CaCu2Al2 in I4/mmm, Ga substituting for Al, 1 in 10 | MVS | density of states within about 0.4 eV of the Fermi energy: 0.432 states/eV per atom
cubic Ga12Mn in Im-3, substitutional Co on the Mn site (Co_Mn), substituted fraction x = 1/4 | PBEsol (remark: doubtful) | density of states within about 0.4 eV of the Fermi energy: 0.351 states/eV per atom | degree of spin polarisation around EF: 4.73 %
rhombohedral AuPd6Sn12 in R-3, neutral Au on the Sn site (Au_Sn) (4-fold site), supercell size: 38 atoms | HSE06 | density of states within about 0.4 eV of the Fermi energy: 0.375 states/eV per atom
Cr3Si-type AsV3 | r2SCAN | density of states within about 0.4 eV of the Fermi energy: 0.689 states/eV per atom
LaIr2Ga2 in I4/mmm, neutral Ga vacancy, 25-atom cell | HSE12s | density of states within about 0.4 eV of the Fermi energy: 0.421 states/eV per atom
orthorhombic MnTiV2 in Immm, neutral Mn vacancy (Vac_Mn), supercell size: 36 atoms | r2SCAN | density of states within about 0.4 eV of the Fermi energy: 1.020 states/eV per atom
tetragonal La5MgSc2 in I4mm | rev-vdW-DF2 | density of states within about 0.4 eV of the Fermi energy: 1.224 states/eV per atom
monoclinic Ga2Sr2Zn in C2/m | r2SCAN | density of states within about 0.4 eV of the Fermi energy: 0.567 states/eV per atom